We ran r2SCAN on chromium vanadium tungsten nitride (CrV2WN4) in P-6m2 (ordered P-6m2 structure with 9% unlike-atom pairs) and found that its crystallographic density D_x is 9.178 g cm⁻³, its average nearest-neighbor distance is 2.075 Å, its unit-cell edge length a is 2.774 Å and its c lattice constant is 21.39 Å.
We ran PBEsol on the Li-Lu-Bi compound Li3LuBi2 in P-3m1 and found that its crystallographic density D_x is 7.940 g cm⁻³, its average nearest-neighbor distance is 2.830 Å, its unit-cell edge length a is 4.576 Å, its c lattice constant is 7.078 Å and its mean distance between the lutetium site and the 14 closest atoms is 3.398 Å.